Task: estimate the HSE06 result for near-interface V_Si in a SiO2/Si0.75Ge0.25(110) stack (Si0.75Ge0.25 strained to Si) (depth in Si0.75Ge0.25 = 6.5 Å relative to interface 2, first-shell neighbours 2×Ge, 2×Si) (remark: one site in one model; one charge is only metastable; a nearby site is lower; a lower state of another sort isn't counted; the defect moves or rebonds away from this site; this method missed its lab check; includes rebonding).
Answer: defect level above the Si0.75Ge0.25 VBM for a change of charge from -2 to -3 with atoms frozen in the initial-state geometry 1.38 eV, ionic relaxation energy in charge state -3 after a vertical transition from charge state -2 0.23 eV, defect level above the Si0.75Ge0.25 VBM for a change of charge from -3 to -2 with atoms frozen in the initial-state geometry 1.24 eV and mass-weighted atomic displacement on charge capture or emission, ΔQ (-2/-3) 11.5 amu^½ Å